Simulation summary

Compound & Case & Functional & Remark & Result \\
\hline
amorphous In2O3 & O atom (of a hydroxyl; neighbours In at 2.24 Å (which has 6 O), In at 2.27 Å (6 O); H at 0.985 Å; 0.99 Å from the defect) at interstitial H (charge -1; as a hydroxyl; nearest metals In at 2.6 Å, In at 2.7 Å, In at 3.0 Å, In at 3.1 Å and In at 3.2 Å) & DFT-r2SCAN & such values missed their lab check; a learned potential made the glass; it may ionize in a larger cell; metals trap two of the electrons, and in HSE06 such forms are almost never as stable as charge +1; includes a lasting rearrangement of the glass & ¹⁷O quadrupole coupling constant (C_Q) -5.24 MHz; asymmetry parameter η of the electric field gradient tensor 0.53 \\
glassy InGaZnO$_{4}$ & O atom (bonded to 2 In, 1 Ga and 1 Zn; 3.24 Å from the defect) at an O vacancy holding one H (charge +1; as H on metal; the missing O was bonded to 2 Ga and 1 Zn; nearest metals Zn at 2.2 Å, Ga at 2.2 Å, Ga at 2.4 Å, Zn at 2.8 Å and Ga at 3.2 Å) & HSE06 on r2SCAN geometries & such values missed their lab check; a learned potential made the glass & ¹⁷O quadrupole coupling constant (C_Q) -3.31 MHz \\
amorphous indium gallium oxide with an atomic In:Ga ratio of 3:1 & O atom (bonded to 2 In and 1 Ga at 1.92 to 2.14 Å), undefected host, quenched structure no. 4 & DFT-r2SCAN & such values missed their lab check; a learned potential made the glass & ¹⁷O quadrupole coupling constant (C_Q) 5.63 MHz; asymmetry parameter η of the electric field gradient tensor 0.09 \\
amorphous multicomponent oxide with In, Ga and Zn cations in a mole ratio of 2:1:2 & O atom (bonded to 2 In and 2 Zn; 2.79 Å from the defect) at an O vacancy (charge +2; the missing O was bonded to 2 In and 2 Zn; nearest metals Zn at 1.8 Å, In at 2.3 Å, Zn at 2.9 Å, In at 2.9 Å and Zn at 3.2 Å) & HSE06 on r2SCAN geometries & such values missed their lab check; a learned potential made the glass & ¹⁷O quadrupole coupling constant (C_Q) -2.11 MHz \\
amorphous multicomponent oxide with In, Ga and Zn cations in a mole ratio of 5:1:3 & O atom (bonded to 3 In and 1 Ga; 2.50 Å from the defect) at interstitial H (charge -1; as H on metal; nearest metals In at 1.9 Å, In at 2.1 Å, Ga at 2.2 Å, Zn at 3.0 Å and Zn at 3.1 Å) & LAK on r2SCAN geometries & such values missed their lab check; a learned potential made the glass; usually not the lowest form at this charge & ¹⁷O quadrupole coupling constant (C_Q) 2.22 MHz \\
amorphous Ga2O3 & O atom (bonded to 3 Ga; 3.90 Å from the defect) at interstitial H (charge -1; as H on metal; nearest metals Ga at 1.6 Å, Ga at 2.1 Å, Ga at 2.8 Å, Ga at 2.8 Å and Ga at 3.5 Å) & LAK on r2SCAN geometries & such values missed their lab check; a learned potential made the glass; usually not the lowest form at this charge & ¹⁷O quadrupole coupling constant (C_Q) 4.37 MHz \\
amorphous multicomponent oxide with In, Ga and Zn cations in a mole ratio of 3:1:1 & O atom (bonded to 2 In and 1 Ga; 3.65 Å from the defect) at an O vacancy (charge +2; the missing O was bonded to 3 In; nearest metals In at 2.6 Å, In at 2.6 Å, In at 2.7 Å, In at 3.1 Å and In at 3.5 Å) & LAK on r2SCAN geometries & such values missed their lab check; a learned potential made the glass & ¹⁷O quadrupole coupling constant (C_Q) 5.55 MHz \\
amorphous In-Ga oxide (In:Ga = 1:2) & O atom (bonded to 2 Ga at 1.80 to 1.82 Å), defect-free, quenched sample 2 & LAK on r2SCAN geometries & such values missed their lab check; a learned potential made the glass & ¹⁷O quadrupole coupling constant (C_Q) -4.99 MHz \\
amorphous multicomponent oxide with In, Ga and Zn cations in a mole ratio of 2:3:1 & O atom (bonded to 2 Ga and 1 Zn; 3.73 Å from the defect) at interstitial H (charge +1; as a hydroxyl; nearest metals Ga at 2.4 Å, Ga at 2.7 Å, In at 2.7 Å, Zn at 2.8 Å and Ga at 2.9 Å) & HSE06 on r2SCAN geometries & such values missed their lab check; a learned potential made the glass & ¹⁷O quadrupole coupling constant (C_Q) 5.22 MHz \\
amorphous multicomponent oxide with In, Ga and Zn cations in a mole ratio of 1:3:2 & O atom (bonded to 2 In and 1 Ga at 1.90 to 2.22 Å), undefected host, quenched structure no. 2 & LAK on r2SCAN geometries & such values missed their lab check; a learned potential made the glass & ¹⁷O quadrupole coupling constant (C_Q) 4.72 MHz \\
amorphous multicomponent oxide with In, Ga and Zn cations in a mole ratio of 2:2:1 & O atom (bonded to 2 In, 1 Ga and 1 Zn; 3.18 Å from the defect) at interstitial H (charge +1; as a hydroxyl; nearest metals In at 2.3 Å, Ga at 2.6 Å, In at 2.6 Å, In at 2.7 Å and Ga at 2.9 Å) & LAK on r2SCAN geometries & such values missed their lab check; a learned potential made the glass & ¹⁷O quadrupole coupling constant (C_Q) 2.22 MHz \\
amorphous multicomponent oxide with In, Ga and Zn cations in a mole ratio of 2:1:1 & O atom (bonded to 2 In and 1 Ga; 2.26 Å from the defect) at an O vacancy holding two H (charge +2; as one H on metal and a hydroxyl; the missing O was bonded to 4 In; nearest metals In at 2.0 Å, In at 2.3 Å, In at 2.4 Å, In at 2.7 Å and In at 3.6 Å) & DFT-r2SCAN & such values missed their lab check; a learned potential made the glass & ¹⁷O quadrupole coupling constant (C_Q) 4.85 MHz; asymmetry parameter η of the electric field gradient tensor 0.38 \\
amorphous multicomponent oxide with In, Ga and Zn cations in a mole ratio of 4:2:3 & O atom (neighbours Zn at 1.94 Å (which has 4 O), Ga at 1.99 Å (5 O), In at 2.06 Å (5 O); 2.38 Å from the defect) at an O vacancy holding one H (charge -1; as H on metal; the missing O was bonded to 3 In and 1 Zn; nearest metals In at 2.2 Å, In at 2.2 Å, Zn at 2.3 Å, In at 2.3 Å and Ga at 3.2 Å) & DFT-r2SCAN & such values missed their lab check; a learned potential made the glass; it may ionize in a larger cell; metals trap two of the electrons, and in HSE06 such forms are almost never as stable as charge +1; the sign means little, as η is near 1 & ¹⁷O quadrupole coupling constant (C_Q) 4.33 MHz; asymmetry parameter η of the electric field gradient tensor 0.93 \\
amorphous In-Ga-Zn oxide (In:Ga:Zn = 1:1:4) & O atom (bonded to 4 Zn; 3.11 Å from the defect) at an O vacancy holding one H (charge -1; as H on metal; the missing O was bonded to 1 Ga and 2 Zn; nearest metals Zn at 1.6 Å, Zn at 1.7 Å, Zn at 2.1 Å, Zn at 2.2 Å and Zn at 3.3 Å) & DFT-r2SCAN & such values missed their lab check; a learned potential made the glass; it may ionize in a larger cell; metals trap two of the electrons, and in HSE06 such forms are almost never as stable as charge +1; includes a lasting rearrangement of the glass & ¹⁷O quadrupole coupling constant (C_Q) 3.31 MHz; asymmetry parameter η of the electric field gradient tensor 0.72 \\
amorphous indium gallium oxide with an atomic In:Ga ratio of 1:1 & O atom (bonded to 2 In and 1 Ga; 3.68 Å from the defect) at interstitial H (charge +1; as a hydroxyl; nearest metals In at 2.7 Å, In at 2.7 Å, In at 2.7 Å, Ga at 3.0 Å and In at 3.3 Å) & HSE06 on r2SCAN geometries & such values missed their lab check; a learned potential made the glass & ¹⁷O quadrupole coupling constant (C_Q) 4.61 MHz \\
amorphous indium zinc oxide with an atomic In:Zn ratio of 1:2 & O atom (bonded to 2 In and 2 Zn; 2.38 Å from the defect) at interstitial H (charge +1; as a hydroxyl; nearest metals Zn at 2.4 Å, Zn at 2.6 Å, Zn at 2.6 Å, In at 2.7 Å and Zn at 2.8 Å) & DFT-r2SCAN & such values missed their lab check; a learned potential made the glass & ¹⁷O quadrupole coupling constant (C_Q) 0.99 MHz; asymmetry parameter η of the electric field gradient tensor 0.55 \\
amorphous multicomponent oxide with In, Ga and Zn cations in a mole ratio of 5:1:6 & O atom (neighbours Zn at 1.92 Å (which has 4 O), Zn at 1.99 Å (3 O), Zn at 2.09 Å (4 O); H at 2.29 Å; 1.69 Å from the defect) at an O vacancy holding one H (charge -1; as H on metal; the missing O was bonded to 1 In, 1 Ga and 2 Zn; nearest metals Zn at 1.9 Å, Ga at 1.9 Å, In at 2.2 Å, Zn at 2.3 Å and Zn at 3.4 Å) & LAK on r2SCAN geometries & such values missed their lab check; a learned potential made the glass; it may ionize in a larger cell; metals trap two of the electrons, and in HSE06 such forms are almost never as stable as charge +1 & ¹⁷O quadrupole coupling constant (C_Q) -4.87 MHz; asymmetry parameter η of the electric field gradient tensor 0.69 \\
amorphous multicomponent oxide with In, Ga and Zn cations in a mole ratio of 3:2:1 & O atom (bonded to 1 In, 1 Ga and 1 Zn; 3.52 Å from the defect) at interstitial H (charge -1; as a hydroxyl; nearest metals Zn at 2.3 Å, In at 2.5 Å, Ga at 2.6 Å, In at 2.8 Å and In at 3.4 Å) & DFT-r2SCAN & such values missed their lab check; a learned potential made the glass; it may ionize in a larger cell; metals trap two of the electrons, and in HSE06 such forms are almost never as stable as charge +1 & ¹⁷O quadrupole coupling constant (C_Q) -5.29 MHz; asymmetry parameter η of the electric field gradient tensor 0.82 \\
amorphous indium zinc oxide with an atomic In:Zn ratio of 1:1 & O atom (bonded to 3 In; 2.57 Å from the defect) at an O vacancy holding two H (charge +2; as one H on metal and a hydroxyl; the missing O was bonded to 4 In; nearest metals In at 1.9 Å, In at 2.2 Å, In at 2.3 Å, In at 2.3 Å and Zn at 3.5 Å) & LAK on r2SCAN geometries & such values missed their lab check; a learned potential made the glass & ¹⁷O quadrupole coupling constant (C_Q) -3.09 MHz \\
amorphous gallium zinc oxide with an atomic Ga:Zn ratio of 5:1 & O atom (neighbours Ga at 1.85 Å (which has 4 O), Ga at 1.92 Å (4 O), Ga at 1.99 Å (4 O); 2.22 Å from the defect) at an O vacancy (charge +2; the missing O was bonded to 4 Ga; nearest metals Ga at 1.9 Å, Ga at 2.1 Å, Ga at 2.2 Å, Ga at 2.4 Å and Ga at 3.6 Å) & LAK on r2SCAN geometries & such values missed their lab check; a learned potential made the glass & ¹⁷O quadrupole coupling constant (C_Q) 6.00 MHz; asymmetry parameter η of the electric field gradient tensor 0.70 \\
amorphous multicomponent oxide with In, Ga and Zn cations in a mole ratio of 1:2:1 & O atom (bonded to 3 Ga; 3.77 Å from the defect) at an O vacancy holding two H (charge +2; as one H on metal and a hydroxyl; the missing O was bonded to 2 In, 1 Ga and 1 Zn; nearest metals Zn at 2.0 Å, Ga at 2.1 Å, In at 2.5 Å, In at 2.9 Å and Ga at 3.2 Å) & DFT-r2SCAN & such values missed their lab check; a learned potential made the glass & ¹⁷O quadrupole coupling constant (C_Q) 5.02 MHz; asymmetry parameter η of the electric field gradient tensor 0.70 \\
amorphous gallium zinc oxide with an atomic Ga:Zn ratio of 1:1 & O atom (bonded to 2 Ga and 2 Zn; 3.00 Å from the defect) at an O vacancy holding one H (charge -1; as H on metal; the missing O was bonded to 1 Ga and 3 Zn; nearest metals Ga at 1.5 Å, Zn at 1.7 Å, Zn at 1.8 Å, Zn at 2.0 Å and Ga at 3.3 Å) & LAK on r2SCAN geometries & such values missed their lab check; a learned potential made the glass; metals trap two of the electrons, and in HSE06 such forms are almost never as stable as charge +1 & ¹⁷O quadrupole coupling constant (C_Q) -2.61 MHz \\
amorphous multicomponent oxide with In, Ga and Zn cations in a mole ratio of 4:1:1 & O atom (bonded to 1 In and 3 Zn; 3.78 Å from the defect) at interstitial H (charge +1; as a hydroxyl; nearest metals Zn at 2.2 Å, Zn at 2.3 Å, In at 2.7 Å, In at 2.7 Å and In at 2.8 Å) & LAK on r2SCAN geometries & such values missed their lab check; a learned potential made the glass; includes a lasting rearrangement of the glass & ¹⁷O quadrupole coupling constant (C_Q) -1.94 MHz \\